{"formula": "alpha-aluminum oxide", "sg": "R-3c, no. 167", "case": "oxygen-oxygen pair (O_i–O_i), charge -1, spin 1/2, about C1 symmetry, nucleus: O with 3 Al at 1.82 to 1.92 Å and 1 O at 1.90 Å, part of the defect, 1.9 Å from the atom with the most spin", "xc": "r2SCAN on HSE06 geometries", "remark": "this charge is never the stable one; in a test radical the isotropic part was over 25% off the all-electron value", "isotropic part of the ¹⁷O hyperfine tensor [MHz]": -76.6, "uniaxial hyperfine constant b of the oxygen-17 nucleus (A∥ = a + 2b) [MHz]": -76.3}
{"formula": "InGaZnO4", "sg": "P2/m", "case": "N on O's site next to Si on Ga's site, Ga and Zn ordered in rows, charge +1, spin 1/2, on the O site with 2 Ga and 2 Zn at a mean 2.03 Å, about C1 symmetry, nucleus: O with 1 Si at 1.69 Å and 3 In at 2.27 to 2.32 Å, 2.6 Å from the atom with the most spin", "xc": "r2SCAN on HSE06 geometries", "remark": "in a test radical the isotropic part was over 25% off the all-electron value", "isotropic part of the ¹⁷O hyperfine tensor [MHz]": -10.9, "uniaxial hyperfine constant b of the oxygen-17 nucleus (A∥ = a + 2b) [MHz]": -7.75}
{"formula": "monoclinic hafnia", "sg": "P21/c, no. 14", "case": "vacancy-magnesium pair (V_O–Mg_Hf), charge -1, spin 1/2, on the O site with 3 Hf at a mean 2.08 Å, about C1 symmetry, nucleus: O with 3 Hf at 2.08 to 2.21 Å and 1 Mg at 2.33 Å, 4.43 Å from the atom with the most spin", "xc": "PBEsol on HSE06 geometries", "isotropic part of the ¹⁷O hyperfine tensor [MHz]": -13.8, "uniaxial hyperfine constant b of the oxygen-17 nucleus (A∥ = a + 2b) [MHz]": -3.85, "¹⁷O NQCC [MHz]": 1.38, "integrated spin magnetization in the atom's Voronoi volume [electrons]": 0.050}
{"formula": "α-quartz silicon dioxide", "sg": "P3221, no. 154", "case": "oxygen self-interstitial (O_i), charge +1, spin 1/2, about C1 symmetry, nucleus: O with 2 Si at 1.58 to 1.64 Å, 3.59 Å from the atom with the most spin", "xc": "r2SCAN on HSE06 geometries", "remark": "in a test radical the isotropic part was over 25% off the all-electron value", "isotropic part of the ¹⁷O hyperfine tensor [MHz]": -2.34, "uniaxial hyperfine constant b of the oxygen-17 nucleus (A∥ = a + 2b) [MHz]": -5.87}
{"formula": "monoclinic HZO", "sg": "Pc, no. 7", "case": "substitutional germanium impurity at the hafnium site (Ge_Hf), polar orthorhombic phase, Hf and Zr in alternate (001) planes, charge -1, spin 1/2, about C1 symmetry, nucleus: O with 1 Ge at 1.85 Å and 2 Zr at 2.06 to 2.21 Å, 1.85 Å from the atom with the most spin", "xc": "PBEsol on HSE06 geometries", "remark": "this charge is never the stable one", "isotropic part of the ¹⁷O hyperfine tensor [MHz]": -23.6, "uniaxial hyperfine constant b of the oxygen-17 nucleus (A∥ = a + 2b) [MHz]": -7.18, "¹⁷O NQCC [MHz]": -4.05, "integrated spin magnetization in the atom's Voronoi volume [electrons]": 0.046}